- (11-20)-oriented wurtzite GeSi surface in P6$_3$mc, 9.9 Å film, hydrogen-capped: HSE06@PBE CBM depth below vacuum 3.0 eV
- SSeZr in P3m1, ultrathin sheet, 1 layer: optB88-vdW (remark: doubtful) CBM depth below vacuum 5.3 eV
- Bi$_2$GeTe$_4$ in R-3m, ultrathin sheet, 2 layers: LDA CBM depth below vacuum 4.5 eV
- GaInSeTe in Cm, ultrathin sheet, 1 layer: optB88-vdW (remark: doubtful) CBM depth below vacuum 4.6 eV
- cadmium chloride (CdCl$_2$), ultrathin sheet: HSEsol CBM depth below vacuum 3.9 eV
- bismuth telluroiodide (BiTeI), Si substitutional on Bi in a sheet, under +0.75% of biaxial strain in its plane, 8.33% Si: GGA-PBE (remark: doubtful) CBM depth below vacuum 4.9 eV
- (11-20)-oriented MgNiO$_2$ surface in R-3m, 4.5 Å film: GGA-PBEsol CBM depth below vacuum 3.9 eV
- (110)-oriented half-Heusler AsCdLi surface in F-43m, 6.7 Å film: HSE06 CBM depth below vacuum 3.5 eV